| crystal | space group | theory | first-shell ⟨d⟩ at the Bi site [Å] |
|---|---|---|---|
| Ni2Cu4SnBi7 | Pm | r2SCAN | 2.922 |
| monoclinic C₇H₃F₂Bi | P2₁/m, No. 11 | r2SCAN+D3(BJ) | 2.159 |